tetragonal Au₄CaZn₃ (P4/mmm) | r²SCAN | density ρ: 12.12 g/cc | nearest-neighbor distance averaged over all atoms: 2.781 Å | length of lattice vector a: 4.524 Å | c: 6.856 Å | mean first-shell distance at the Zn site: 2.897 Å